With G0W0@ωB97X-D3(BJ)//ωB97X-D3(BJ), we obtain for gaseous SiF3(iPr-amd) (name: (N,N'-diisopropylacetamidinato)trifluorosilane) (remark: not checked against measurements) an ionization energy of occupied level 26, counted from the highest, degenerate levels grouped of 20.8 eV, an ionization energy of occupied level 27, counted from the highest, degenerate levels grouped of 22.6 eV, an ionization energy of occupied level 28, counted from the highest, degenerate levels grouped of 24.0 eV, an ionization energy of occupied level 29, counted from the highest, degenerate levels grouped of 24.6 eV, an ionization energy of occupied level 30, counted from the highest, degenerate levels grouped of 25.6 eV and an ionization energy of occupied level 31, counted from the highest, degenerate levels grouped of 27.6 eV.